DFT results

Ca2AgPuO6 [C2/m, #12] / DFT-r2SCAN / energy separation to the next valence band of the same spin: 0.28 eV
TiPtZn [P63/mmc, #194] / DFT-r2SCAN / shear elastic modulus: 57.4 GPa / Young's modulus E: 155 GPa / Poisson's ratio: 0.35 / density ρ: 11.5 g/cm^3 / bulk modulus −V(∂P/∂V): 168 GPa / universal anisotropy index A^U: 1.0